Computed values

Hf4CN3 (Pm-3m)
functional: PBEsol
average volume per atom: 11.5 Å³ per atom

rock salt PbSe
functional: PBEsol
remark: without LO-TO splitting
top zone-centre optical mode: 49 cm⁻¹
experiment: zone-centre TO phonon 44 cm⁻¹ (NaCl type, 77 K)